- orthorhombic La2Pt2Zn (Immm, no. 71): HSE06 volume 22.9 Å³ per atom